- Sb4S3Se3 in P21/m, -1% biaxial strain in the (001) plane: r2SCAN+D3(BJ) volume 26 Å³/atom